DFT results

When NbN in Fm-3m is calculated with LDA (remark: doubtful: it includes the strain energy of another functional's geometry), the ΔE$_{f}$ is -1.60 eV per atom. Experimentally, NbN (hexagonal) has a formation enthalpy of -55.9 kcal/mol (298 K). We ran PBE on PtFeNiAl in F-43m and found that its ΔE$_{f}$ is -0.44 eV per atom. When wurtzite ZnSe in P63mc is calculated with PBE+D3(BJ), the ΔE$_{f}$ is -0.65 eV per atom. When ZnSe (cubic, F-43m) is measured, the formation enthalpy is -168 kJ/mol, or -0.871 eV/atom. We ran LAK on Ir4ZrGa3 in Im-3m and found that its ΔE$_{f}$ is -0.57 eV per atom.